Crystal, Symmetry, Functional, net spin moment [Bohr magnetons per atom]
BaPu2Cl8, "P-1, No. 2", r2SCAN+rVV10, 0.9